crystal & system & functional & remark & result \\
\hline
amorphous multicomponent oxide with In, Ga and Zn cations in a mole ratio of 5:1:6 & Zn atom (bonded to 4 O; 3.50 Å from the defect) at an O vacancy (charge 0; the missing O was bonded to 3 In; nearest metals In at 1.5 Å, In at 2.2 Å, In at 2.6 Å, In at 3.5 Å and Zn at 3.5 Å) & LAK on r²SCAN geometries & such values missed their lab check; a learned potential made the glass; includes a lasting rearrangement of the glass & C_Q(⁶⁷Zn) 16.2 MHz \\
pristine Cu2O (111) facet & C atom (in C4H10Al; bonded to 3 H and C, and to Cu of the surface; one of 2 alike) of reacted AlEt3 (split into C4H10Al (on Cu and O) and C2H5O (with O from the slab, with no bond to the surface)), coverage 0.81 × 10¹⁴ cm⁻² & HSE06 ΔSCF on r²SCAN+rVV10 geometries & not checked against measurements; another termination may be more stable; the surface is metastable, as it has a lower form; other products may be lower & ΔBE(C 1s) vs. C bonded to 3 H and C in AlEt3(g) 0.16 eV \\
Si(100)-(2×1), with one H on each dimer atom & reaction Si-H* + SiH2(NMe2)2 → Si-SiH2(NMe2)* + HNMe2 (ligand exchange on a hydrogen-ended surface), 1.18 nm² cell & rev-vdW-DF2//r²SCAN+rVV10 & not checked against measurements; includes a rearrangement after desorption; the by-product is still bonded & ΔE for desorption of the volatile product -0.15 eV \\
amorphous In-Ga-O with In:Ga = 1:5 & O atom (of a hydroxyl; neighbours Ga at 1.87 Å (which has 4 O), Ga at 2.06 Å (5 O); H at 0.972 Å; 0.97 Å from the defect) at interstitial H (charge +1; as a hydroxyl; nearest metals Ga at 2.4 Å, Ga at 2.5 Å, Ga at 2.6 Å, Ga at 2.8 Å and Ga at 3.1 Å) & DFT (r2SCAN) & not checked against measurements; a learned potential made the glass; includes a lasting rearrangement of the glass; without the cell's charged background, about 0.2 eV higher per unit of positive charge; with the core hole its sign may differ & O 1s binding energy shift without final-state effects, relative to the O average in the defect-free film 0.38 eV; O 1s binding energy shift in the initial-state approximation, relative to the same atom without the defect 0.52 eV \\
N on C's site with added H near the interface of nitrided SiO2 on the polar faces of 4H-SiC & 1.4 Å into 4H-SiC from interface 1, Si face (0001) of 4H-SiC against nitrided SiO2 & HISS & one site in one model; a metastable level in HSE06; its depth differs with its charge; the same calculation in HSE06 missed its lab check & +2/+1 trap level above the valence band edge of 4H-SiC 3.29 eV; +1/0 trap level above the valence band edge of 4H-SiC 1.53 eV \\
clean nickel (111) surface & ordered monolayer of the carboxylic acid C13H26O2 (R-COOH → RCOO* + ½ H2, R = dodecyl), 5.5 molecules per square nanometre, with 2 in the computational cell & r²SCAN+rVV10 on rev-vdW-DF2 geometries & not checked against measurements & reaction energy per molecule relative to the uncoated surface and gas-phase molecules (negative = favorable) -2.11 eV; Φ_bare 5.02 eV \\
H3O⁺-mediated hydrolysis of the Si–C bond of the SiC or SiCO model cluster Si(OH)3-CH2Si(OH)3 in water & with 3 extra water molecules treated explicitly, 1 mol L⁻¹ etchant, via a dissociative pathway & PBE0-D3(BJ)/SMD//B3LYP-D4 & this method missed its lab check; the change with temperature is unreliable; probably too high, as the hydronium must stay beside the bond & log10 of the pseudo-first-order Eyring rate constant per bond in s⁻¹ at 80 °C and 1 mol/L etchant -11.5; log10 of the pseudo-first-order Eyring rate constant per bond in s⁻¹ at 160 °C and 1 mol/L etchant -8.9 \\
substrate-free film with 4 layers of cations cut parallel to (001) from a theta-phase Al2O3 crystal (C2/m) & indices based on a 11.8 × 2.9 × 5.6 Å unit cell, bare surfaces & one-shot HSE06 on r²SCAN+rVV10 orbitals and geometries & this method missed its lab check; it may have no barrier to the lower form; only metastable; the k-mesh can miss a band edge & bulk-referenced ionization potential on the side with the higher vacuum level 10.73 eV; bulk-referenced ionization potential on the side with the lower vacuum level 8.36 eV \\